{"formula": "ZrMn₆Ge₆", "sg": "P6/mmm", "xc": "r²SCAN", "permittivity at 633 nm (ε1)": 2.6, "permittivity at 633 nm (ε2)": 23}
{"formula": "Nb4MoGe3", "sg": "I4/mcm", "xc": "r²SCAN", "permittivity at 633 nm (ε1)": 1.4, "permittivity at 633 nm (ε2)": 27}
{"formula": "LaYSeS", "sg": "R3m", "xc": "r²SCAN", "permittivity at 633 nm (ε1)": -4.0, "permittivity at 633 nm (ε2)": 3.4}
{"formula": "La₂Pd₄Al₅", "sg": "Fmmm", "xc": "r²SCAN", "permittivity at 633 nm (ε1)": -2.4, "permittivity at 633 nm (ε2)": 17}
{"formula": "Y₃Au₂Ga₇", "sg": "Cmmm", "xc": "r²SCAN", "permittivity at 633 nm (ε1)": -4.9, "permittivity at 633 nm (ε2)": 23}
{"formula": "ZrAu₆Zn", "sg": "C2/m", "xc": "r²SCAN", "permittivity at 633 nm (ε1)": -2.2, "permittivity at 633 nm (ε2)": 23}
{"formula": "TiW", "sg": "P21/m", "xc": "r²SCAN", "permittivity at 633 nm (ε1)": -0.15, "permittivity at 633 nm (ε2)": 18}
{"formula": "Hf₃N₂", "sg": "R-3c", "xc": "r²SCAN", "permittivity at 633 nm (ε1)": 1.0, "permittivity at 633 nm (ε2)": 13}
{"formula": "CeMo₂Si₂C", "sg": "P4/mmm", "xc": "r²SCAN", "permittivity at 633 nm (ε1)": 2.7, "permittivity at 633 nm (ε2)": 22}
{"formula": "PdCu5Si2", "sg": "Immm", "xc": "r²SCAN", "permittivity at 633 nm (ε1)": -8.9, "permittivity at 633 nm (ε2)": 14}
{"formula": "LaAuZnAl₂", "sg": "I-4m2", "xc": "r²SCAN", "permittivity at 633 nm (ε1)": 3.7, "permittivity at 633 nm (ε2)": 20}
{"formula": "RhPdCu", "sg": "P4/nmm", "xc": "r²SCAN", "permittivity at 633 nm (ε1)": -18, "permittivity at 633 nm (ε2)": 23}